DFT results

r²SCAN+D4 predicts that triclinic NbHgO<sub>3</sub> (P-1, no. 2) has a V/N of 15 Å³ per atom.